α-cristobalite SiO2(101) slab bearing 4.9 single silanols (≡Si-OH) per square nanometer of surface, band of the O-H stretch of weakly hydrogen-bonded OH bonded to Si (the lower in wavenumber of 2 such; 2 modes per cell) at the reacting site before the step Mo(CO)6 → Mo(CO)5* + CO, 1.6 nm² cell
functional: PBEsol
remark: not checked against measurements
infrared intensity I_⊥ (per cell, field perpendicular to the surface plane): 27 km/mol